* orthorhombic AlLa2Si2 (Immm): r2SCAN meta-GGA density of states within about 0.2 eV of the Fermi energy 0.665 states/eV per atom
* monoclinic Zn2Hg2Se3Te (Cm): DFT (PBEsol) (remark: without LO-TO splitting) highest Γ-point phonon frequency 211 1/cm